DFT-r2SCAN run on La2MgO4 (space group P42/ncm) finished: ε_inf = 4.45, minimum optical phonon frequency at q = 0 = 76 cm⁻¹, maximum phonon frequency ω_max at Γ (with NAC) = 697 cm⁻¹, average frequency ω_avg of the polar lattice vibrations = 189 cm⁻¹
DFT-r2SCAN run on Sc2Si4O11 (space group C2221, No. 20) finished: ε_inf = 3.09, minimum optical phonon frequency at q = 0 = 57 cm⁻¹, maximum phonon frequency ω_max at Γ (with NAC) = 1200 cm⁻¹
DFT-r2SCAN run on B4 MgO finished: ε_inf = 2.82, minimum optical phonon frequency at q = 0 = 197 cm⁻¹, maximum phonon frequency ω_max at Γ (with NAC) = 732 cm⁻¹ [measured: MgO (Fm-3m): electronic permittivity 3 (square of refractive index)]
DFT-r2SCAN run on Sr2Mg2O(BO3)2 (space group R-3m) finished: ε_inf = 2.57
DFT-HSE06 run on ScAl7N8 (space group Cm) finished: ε_inf = 4.39, minimum optical phonon frequency at q = 0 = 198 cm⁻¹, maximum phonon frequency ω_max at Γ (with NAC) = 903 cm⁻¹
DFT-HSE06 run on Pb4Zr3GeO12 (space group R3m, No. 160) finished: ε_inf = 5.26, minimum optical phonon frequency at q = 0 = -27 cm⁻¹, maximum phonon frequency ω_max at Γ (with NAC) = 823 cm⁻¹
DFT-HSE06 run on Ca4Ta6O19 (space group I23, No. 197) finished: ε_inf = 3.80, minimum optical phonon frequency at q = 0 = 35 cm⁻¹, maximum phonon frequency ω_max at Γ (with NAC) = 841 cm⁻¹
DFT-r2SCAN run on LiBiTe2 (space group Fdd2) finished: ε_inf = 22.01
DFT-r2SCAN run on DyVO4 (space group I41/a, No. 88) finished: ε_inf = 4.63, minimum optical phonon frequency at q = 0 = 117 cm⁻¹, maximum phonon frequency ω_max at Γ (with NAC) = 920 cm⁻¹, average frequency ω_avg of the polar lattice vibrations = 199 cm⁻¹
DFT-r2SCAN run on BaMgZnS3 (space group Pmn21) finished: ε_inf = 4.57, minimum optical phonon frequency at q = 0 = 47 cm⁻¹, maximum phonon frequency ω_max at Γ (with NAC) = 416 cm⁻¹
B3LYP run on NaLiMgAlBTe5 (space group C2221) finished: ε_inf = 5.54, minimum optical phonon frequency at q = 0 = 35 cm⁻¹, maximum phonon frequency ω_max at Γ (with NAC) = 509 cm⁻¹
DFT-r2SCAN run on BeGaAsTe (space group P3m1, No. 156) finished: ε_inf = 8.94